Computed values

crystal, symmetry, case, method, remark, result
diamond (space group Fd-3m) doped with 3.12 at.% substitutional nitrogen on carbon sites (5.5×10²¹ atoms/cm³), -, "periodic array of neutral dopants, at the undoped r2SCAN lattice, site symmetry 3m, no spin-orbit coupling", r²SCAN, not checked against measurements, share of the conduction band edge on N 9.8 %; spin splitting of the conduction band edge (minority minus majority) -0.529 eV
N on Te's site beside N on Te's site in the same plane in free-standing monolayer 2H-MoTe2, -, -, rev-vdW-DF2, not checked against measurements, formation energy when neutral (from N2 gas and solid Te) 1.14 eV
monoclinic zirconium oxide, P2_1/c, "chlorine–oxygen defect pair (Cl_O–O_i), charge -2, spin 1/2, on the O site with 3 Zr at a mean 2.09 Å, about C1 symmetry, nucleus: Zr with 6 O at 2.11 to 2.28 Å and 1 Cl at 2.48 Å, with the most spin", DD-PBE0 on HSE06 geometries, "hardly checked against measurements for such a metal; the orbital term is left out, and may be large; the isotropic part lacks core polarization", axial ⁹¹Zr hyperfine coupling b (A∥ = a + 2b) 11.1 MHz
solid Ga2(C7H10F6NO2)2(Me)4 (C7H10F6NO2 has SMILES COCCNCC([O-])(C(F)(F)F)C(F)(F)F), -, "molecular crystal, space group P21/c, 2 formula units per primitive cell, hypothetical packing copied from the In analogue", PBE0-D4//rev-vdW-DF2, "the same calculation in rev-vdW-DF2 missed its lab check on differences between like compounds; melting and decomposition are ignored; this method overstates metal-organics' vapor pressures, on average over tenfold; the molecule's bonds changed as the crystal relaxed, so its structure may be wrong; the molecule's bonding changes as it leaves the crystal", log10 of the vapor pressure in Pa (25 °C) 1.4; log10 of the vapor pressure in Pa (75 °C) 3.7; log10 of the vapor pressure in Pa (125 °C) 5.4; sublimation temperature at a vapor pressure of 1 Torr 312 K
C, Fd-3m, "Zn on C's site, charge -1, spin 1/2, about C3v symmetry, nucleus: C with 4 C at 1.53 to 1.55 Å, 5.28 Å from the atom with the most spin, mean of 3 alike", PBEsol on HSE06 geometries, a mean over unlike nuclei or directions, isotropic ¹³C hyperfine coupling a 7.16 MHz; axial ¹³C hyperfine coupling b (A∥ = a + 2b) 1.35 MHz; net spin on the atom (in its Voronoi cell) 0.010 electrons
"2H-MoTe2:F (P63/mmc, [F] = 2.6×10²⁰ cm⁻³, 1% of Te sites)", -, "bulk layered crystal, periodic array of neutral dopants, at the undoped r2SCAN+rVV10 lattice, site symmetry m, no spin-orbit coupling", LAK on r²SCAN+rVV10 geometries, "not checked against measurements; another form is close in energy, and other methods may prefer it; other states lie between the host-like edges", calculated change in the band gap on doping (between the host-like band edges) 0.005 eV
cubic scandium(III) oxide, -, "interstitial gold atom (Au_i), in the lowest form on its migration path", HSE, a rival form or path lies close; not checked against measurements, "lowest principal value of the elastic dipole (positive if it expands the crystal) (charge +1, Fermi level at the valence band top) 11.9 eV; middle principal value of the elastic dipole (positive if it expands the crystal) (charge +1, Fermi level at the valence band top) 17.5 eV; highest principal value of the elastic dipole (positive if it expands the crystal) (charge +1, Fermi level at the valence band top) 21.2 eV"
polar orthorhombic hafnium dioxide, Pca2_1, "tungsten dopant on a hafnium site (W_Hf), charge -1, spin 3/2, about C1 symmetry, nucleus: Hf with 7 O at 2.05 to 2.27 Å, 3.4 Å from the atom with the most spin", PBEsol on HSE06 geometries, hardly checked against measurements for such a metal; the electron may be partly the host's own; the isotropic part lacks core polarization, isotropic ¹⁷⁷Hf hyperfine coupling a 8.59 MHz; axial ¹⁷⁷Hf hyperfine coupling b (A∥ = a + 2b) 0.23 MHz
amorphous InGaZnO_x (In/Ga/Zn molar ratio 10/1/1), -, "In atom (bonded to 5 O at 2.09 to 2.20 Å), defect-free, quenched sample 6", r²SCAN, "such values missed their lab check, which had only other elements; a learned potential made the glass", quadrupole coupling C_Q of ¹¹⁵In 264 MHz; field-gradient asymmetry η 0.59
NH2/Ru(10-15) precovered with dmpd at a density of 1.2 nm⁻², -, "1.69 nm² cell, dmpd: 2,4-dimethylpentadienyl", optB88-vdW//rev-vdW-DF2, the same calculation in rev-vdW-DF2 missed its lab check on clean surfaces, formation energy (against NH3(g) and H2(g)) -1.13 eV
non-crystalline In-Ga oxide of metal composition In:Ga = 1:1, -, "O atom (bonded to 2 In and 2 Ga; 3.55 Å from the defect) at an O vacancy holding two H (charge 0; as two H on metals; the missing O was bonded to 2 In and 2 Ga; nearest metals Ga at 2.2 Å, Ga at 2.2 Å, In at 2.3 Å, In at 2.8 Å and In at 3.4 Å)", r²SCAN, such values missed their lab check; a learned potential made the glass, quadrupole coupling C_Q of ¹⁷O -3.22 MHz; field-gradient asymmetry η 0.40
aqueous etch step in which water breaks the Si-H bond of Si(SiH3)2F-H (cluster model for silicon) with the aid of NH3, -, "3 further explicit waters, etchant at 1 mol/L, associative path", PBE0-D3(BJ)/SMD//B3LYP-D4, this method missed its lab check; the change with temperature is unreliable, "log10 of the Eyring rate per bond in s⁻¹ (80 °C, 1 mol/L of etchant) 4.9"